compound  symmetry  system  method  result
Sr₂AuZn₄Sn₃  C222  Co-on-Zn substitution (site 2 of 3), 1/12 substitution  GGA-PBEsol  density of states within about 0.4 eV of the Fermi level 0.401 states/eV per atom; spin polarisation near the Fermi level -7.53 %; net spin moment of the cell 0.753 μB; largest spin moment on one atom 0.639 μB
SrAgAl2Si  Imm2  -  HSE  computed band gap 0.0 eV